Calculated properties

r²SCAN predicts that orthorhombic CaBiZnVO₆ (Pnma, no. 62) has a magnetic moment of 0.0 μB per atom.

r²SCAN gives Mg16Se13S3 (P63/mmc) a magnetic moment of 0.0 μB per atom.

r²SCAN gives orthorhombic ordered Sc₀.₂₅Al₀.₇₅N (Pmn2₁, no. 31) a magnetic moment of 0.0 μB per atom.

r²SCAN+rVV10 gives tetragonal rubidium gold selenide Rb₅AuSe₂ (I4/mcm, no. 140) a magnetic moment of 0.0 μB per atom.

r²SCAN gives TiV2WO10 (Pc) a magnetic moment of 0.0 μB per atom.

r²SCAN+U gives tetragonal Ba₃CaLaFe₅O₁₃ (P4/mmm, no. 123) a magnetic moment of 0.0 μB per atom.

r²SCAN predicts that orthorhombic zirconium nickel indium antimonide Zr₃Ni₃InSb₂ (Imm2, no. 44) has a magnetic moment of 0.0 μB per atom.

r²SCAN gives hexagonal PtIn intermetallic (P6₃/mmc, no. 194) a magnetic moment of 0.0 μB per atom.